[r²SCAN] amorphous InGaZnO4, Zn atom (neighbours O at 1.91, 1.98, 2.08 and 2.24 Å; H at 1.79 Å; nearest metal In at 3.08 Å; 1.79 Å from the defect) at interstitial H (charge -1; as H on metal; nearest metals Zn at 1.8 Å, In at 2.0 Å, Ga at 2.8 Å, Ga at 3.1 Å and In at 3.2 Å) (remark: not checked against measurements; a learned potential made the glass; usually not the lowest form at this charge; without the cell's charged background, about 0.2 eV higher per unit of positive charge; with the core hole its sign may differ): initial-state Zn 1s core-level binding energy shift relative to the Zn average in the defect-free film = 0.12 eV, initial-state Zn 1s core-level shift (CLS) from the same atom's binding energy in the pristine structure = 0.40 eV